First-principles data

formula	space group	functional	result	experiment
In2Se3	P-3m1, #164	r2SCAN+rVV10 and r2SCAN	orientationally averaged clamped-ion permittivity 8.85	In2Se3 (phase not stated): electronic permittivity 9.53
BiCoIrO6	P42nm, #102	r2SCAN+U	volume 11.8 Å³/atom	-